Calculated properties

At the DFT-PBEsol level, a Li substitutional on Cu (Li(Cu)) (next to 8 Al, 5 Cu and 1 Ir) in IrCo₄Cu₃Al₈ (space group Pmm2, No. 25) (1 of 6 replaced) shows a unit-cell parameter a of 2.893 angstrom, a b-axis lattice constant of 5.783 angstrom, a length of lattice vector c of 11.65 angstrom, an avg. dopant–NN distance (14 neighbors) of 2.737 angstrom and a ΔV/V (per-atom volumes) of 0.423 %.